compound & case & functional & remark & result \\
\hline
adsorbate-free CoSi$_2$(111) cut to expose an intact Si-Co-Si sandwich layer & surface Si atom (bonded to 4 Co and 2 Si, and to Hf of the adsorbate; 1.5 Å below the adsorbate-free surface's top heavy atom) beside reacted HfCl4 (split into Cl3Hf (on Co and Si) and Cl (on Co and Si)), adsorbed at an areal density of 0.91/nm² & r²SCAN+rVV10 & other products may be lower & shortest bond length Si-Co 2.24 Å; longest bond length Si-Co 2.30 Å; bond length Si-Si 2.56 Å; bond length Si-Hf (to the adsorbate) 3.05 Å \\
layer of C adatoms on the Si-terminated (111) surface of NiSi$_2$ & in-plane cell area 1.15 nm² & optB88-vdW//rev-vdW-DF2 & not checked against measurements; the surface itself rearranges; may be far too high, as forms that rebuild the surface were set aside & mean formation energy per adsorbate (7.8 per nm², against CH4(g) and H2(g)) 2.34 eV \\
the gas-phase dissociative electron attachment e⁻ + Ta(NEt2)3 → Ta(NEt2)2⁻ + NEt2 & - & B2GP-PLYP-D3(BJ)//ωB97X-D3(BJ) & not checked against measurements; a ground state's spin is unsure; spin-contaminated & thermochemical threshold energy at 0 K 3.90 eV \\
the gas-phase protolysis NbI5 + N2H4 → Nb(NH2NH)I4 + HI & - & ωB97X-D3(BJ) & - & Nb-I distance (reacting bond in the first reactant) 2.60 Å; Nb-I Mayer bond order (reacting bond in the first reactant) 1.27; Hirshfeld charge on the Nb in the first reactant 0.46 e; H-N distance (reacting bond in the second reactant) 1.02 Å; H-N Mayer bond order (reacting bond in the second reactant) 0.99 \\
platinum on the nitrogen site in freestanding monolayer h-BN & - & r²SCAN+rVV10 & depends on the cell's size; not checked against measurements & formation energy when neutral (from fcc Pt and N2 gas) 6.63 eV \\
clean TiN(100) versus NH$_2$/NH-terminated amorphous Si$_3$N$_4$ (4.3 and 4.3 nm⁻², respectively) & initial uptake of bis(ethylcyclopentadienyl)ruthenium after the inhibitor butanethiol (100 Pa; a layer with a one-molecule gap in each cell wherever it stays), precursor partial pressure 10 Pa & transition-state theory on rev-vdW-DF2//r²SCAN+rVV10 (no better than guessing on published processes) & this method missed its lab check on sticking probabilities; first steps on ideal surfaces, not a film's selectivity; one patch of a glass that a learned potential made; the slab has a lower form; this approach missed its lab check on selectivity; uptake on Si3N4 is rough; uptake on TiN(100) is rough & log10 of the uptake rate on TiN(100) over that on Si3N4 (150 °C) -9.7; log10 of the uptake rate on TiN(100) over that on Si3N4 (250 °C) -7.8; log10 of the uptake rate on TiN(100) over that on Si3N4 (350 °C) -6.4 \\
In$_2$O$_3$ with an amorphous structure & In atom (bonded to 5 O; to 6 O without the defect; 4.00 Å from the defect) at interstitial H (charge -1; as a hydroxyl; nearest metals In at 2.6 Å, In at 2.7 Å, In at 2.7 Å, In at 2.8 Å and In at 2.9 Å) & DFT (r2SCAN) & not checked against measurements; a learned potential made the glass; it may ionize in a larger cell; metals trap two of the electrons, and in HSE06 such forms are almost never as stable as charge +1; without the cell's charged background, about 0.2 eV higher per unit of positive charge; with the core hole its sign may differ & initial-state In 1s binding-energy shift (relative to its element's mean in the defect-free film) 0.37 eV; initial-state In 1s binding-energy shift (relative to the same atom without the defect) 0.45 eV \\
bare WC(0001), ending in W & reaction SiMe3(NMe2) → C5H14NSi* + H* (by C-H scission; SiMe3(NMe2) = (dimethylamino)trimethylsilane), 0.88 nm² cell, gas at 10 Pa & transition-state theory on optB88-vdW//r²SCAN+rVV10 & r2SCAN+rVV10 missed its lab check on sticking probabilities; a lower, reacted state exists & Arrhenius activation energy of the reaction from the adsorbed state (250 °C) 0.28 eV; log10 of the rate constant of the reaction from the adsorbed state in s⁻¹ (250 °C) 9.1; log10 of the reverse rate constant in s⁻¹ (250 °C) -4.0; log10 of the reaction probability per collision (250 °C) -0.1 \\
the reaction (Cp)* + O* → cyclo[CCHCHCHCH]* + OH* on Rh(111) & - & harmonic transition-state theory on RPBE//rev-vdW-DF2 & - & log10 of the forward rate constant in s⁻¹ (200 °C, per site at unit coverages) -4.0; log10 of the forward rate constant in s⁻¹ (300 °C, per site at unit coverages) -1.0; log10 of the forward rate constant in s⁻¹ (400 °C, per site at unit coverages) 1.2; log10 of the backward rate constant in s⁻¹ (300 °C, per site at unit coverages) 7.2 \\
B4 zinc monoxide & H at an interstitial site complexed with H at an interstitial site, charge 0, C3v symmetry, local vibrational mode: the highest of 3, mainly a stretch of H-H & PBEsol at r²SCAN's lattice & - & harmonic wavenumber 3948 cm-1 \\
amorphous phase of In-Ga-Zn-O with 1:3:2 cation stoichiometry & O atom (bonded to 2 In and 1 Ga; 3.59 Å from the defect) at an O vacancy holding one H (charge -1; as H on metal; the missing O was bonded to 1 In, 1 Ga and 1 Zn; nearest metals Zn at 1.8 Å, In at 2.3 Å, Ga at 2.8 Å, Zn at 3.2 Å and Ga at 3.5 Å) & HSE06 on r²SCAN geometries & such values missed their lab check; a learned potential made the glass; metals trap two of the electrons, and in HSE06 such forms are almost never as stable as charge +1; includes a lasting rearrangement of the glass & quadrupole coupling C_Q of ¹⁷O 4.60 MHz \\
monoclinic hafnium dioxide & Au-on-Hf substitution, total spin moment of 1 μB in the +2 charge state and 0 μB in the +1 charge state & hybrid DFT (HSE06) & such values missed their lab check & effective phonon energy (charge +2, along the +2/+1 configuration coordinate) 27 meV; relaxation energy (charge +1, from the geometry of charge +2) 1.18 eV; Huang Rhys factor (charge +1, from the geometry of charge +2) 34; effective phonon energy (charge +1, along the +2/+1 configuration coordinate) 30 meV; emission width at 0 K (electron capture at charge +2) 0.53 eV \\
Σ13 (320)[001] symmetric tilt grain boundary in rock-salt HfN & - & r²SCAN + Landauer transport & this method missed its lab check on pure metals' clean boundaries; may not be converged & specific resistance 1.02 fΩ m²; mean electron reflection probability 53.9 %; Landauer conductance per area 0.5266 ×10¹⁵ S/m² \\
ligand-exchange pathway from TaI$_5$ + Si$_2$H$_6$ to TaHI$_4$ + SiH$_3$SiH$_2$I in the gas phase & - & ωB97X-D3(BJ) & - & activation entropy at 298 K and 1 bar (from separated reactants, singlet path) -167.0 J/(mol K); zero-point contribution to the activation enthalpy (from separated reactants, singlet path) 4.3 kJ/mol \\
an isolated pair of neutral V and Cr atoms & lowest electronic state found, classical scattering by the repulsive part of the potential, by centre-of-mass energy & scalar-relativistic CCSD(T) & not checked against measurements; less sure, as one determinant describes the pair poorly & momentum-transfer cross section (at 100 eV) 2.77 Å²; momentum-transfer cross section (at 300 eV) 1.76 Å²; momentum-transfer cross section (at 1000 eV) 0.985 Å²; momentum-transfer cross section (at 3000 eV) 0.489 Å² \\
clean (100)-oriented MgO surface & surface O atom (bonded to 4 Mg, and to W of the adsorbate; 0.5 Å above the adsorbate-free surface's top heavy atom) beside intact adsorbed WF6, adsorbed at an areal density of 0.71/nm² & r²SCAN on r²SCAN+rVV10 geometries & a bond of the surface opens; less sure, as electrons probably drifted into a level that the hole pulls down & Bader charge of O (with the core hole, counting its charge) -0.83 e \\
aqueous equilibrium [HfCl2(H2O)5]²⁺ + Cl⁻ ⇌ [HfCl3(H2O)5]⁺ & - & ωB97M-V/SMD//B3LYP-D4 with 12 explicit outer waters & this method missed its lab check; the method's mean absolute error on like measurements is 1.8 log units & log10 of the binding constant at 25 °C -5.3; standard Gibbs energy of reaction at 25 °C 30.1 kJ/mol \\
Si(100)-(2×1) with two H per dimer, one on each dimer atom & reaction Si-H* + SnCl4 → Si-SnCl3* + HCl, A = 1.18 nm² per cell & rev-vdW-DF2//r²SCAN+rVV10 & not checked against measurements & reaction energy (from the separated reactants to the separated products) -0.39 eV \\
Ne–Lu pair (neutral atoms, isolated) & lowest electronic state found, positive when Lu carries the partial positive charge & scalar-relativistic r²SCAN & - & dipole moment (0.6 Å apart) 1.22 D; dipole moment (0.7 Å apart) -4.44 D; dipole moment (0.8 Å apart) -2.98 D; dipole moment (0.9 Å apart) -2.77 D; dipole moment (1 Å apart) -2.51 D; dipole moment (1.1 Å apart) -2.00 D \\
hexagonal La$_2$O$_3$ with a bare (0001) surface & O atom (in C2H3O2; bonded to C, and to 2 La of the surface; one of 2 alike) of reacted acetic acid (split into C2H3O2 (on La) and H (on O)), adsorbed at an areal density of 0.83/nm² & r²SCAN ΔSCF on r²SCAN+rVV10 geometries & not checked against measurements; other products may be lower & initial-state part of the O 1s shift (relative to O bonded to C in gaseous AcOH) 0.01 eV \\
thermal-mode ALD of WSi$_2$, step 1 WOCl$_4$, step 2 SiHCl$_3$, step 3 H$_2$, on the Si-terminated tetragonal WSi$_2$(112) growth surface & doses: 10 Pa for 2 s then 100 Pa for 10 s then 100 Pa for 10 s, with 5 s purges & a mean-field microkinetic model on RPBE//rev-vdW-DF2 (worse than guessing on published processes) & this model missed its lab check; some by-products' volatility is assumed; saturation is unsure, as dense layers rebuild the surface; no growth of WSi2, with solid SiO2 favoured; that may be false, as this functional puts deposition too far uphill & net Si growth per cycle (100 °C) 0.00 atoms/nm²; net W growth per cycle (100 °C) 0.00 atoms/nm²; net Si growth per cycle (200 °C) 0.00 atoms/nm²; net W growth per cycle (200 °C) 0.00 atoms/nm² \\
the second transition state in the aqueous cleavage of the Si-N bond of Si(NHSiH3)2F-NHSiH3 (a cluster model of silicon nitride) by H2SO4 & 3 further explicit waters, etchant at 1 mol/L, its parts already together, associative path; at this point: Si-N breaks & ωB97M-V/SMD//B3LYP-D4 & - & Si-N Wiberg bond order (bond to the leaving group) 0.08; intrinsic atomic orbital charge on the central Si 1.87 e; intrinsic atomic orbital charge on the leaving N -1.01 e \\
H_fcc/Ru(0001) at θ_H = 1 & Co atom (in C3H2CoNO4; bonded to H, 3 C and N, and to Ru of the surface) of reacted Co(CO)3(NO) (turned into C3HCoNO4 (with H from the slab, on H and Ru)), adsorbed at an areal density of 0.99/nm² & r²SCAN ΔSCF on r²SCAN+rVV10 geometries & its lab check passed, but had no case like this; its calibration, in a metal, may not carry over; other products may be lower; less sure for a transition metal in a compound & core-level Co 2p3/2 binding energy (from the Fermi level, calibrated to one measured line) 780.11 eV \\
reaction AlI* → Al* + I* on Al/Ni-terminated NiAl(110) precovered with 3.2 I per nm² & in-plane cell area 0.94 nm² & harmonic transition-state theory on optB88-vdW//rev-vdW-DF2 & the same calculation in rev-vdW-DF2 missed its lab check on clean surfaces' barriers; the barrier may be too high, as the path starts above the reactants' lowest state; any barrier to entering the layer is left out; an earlier saddle may be higher & log10 of the reaction probability per collision from the gas (300 °C, if the layer doesn't block it) 0.0 \\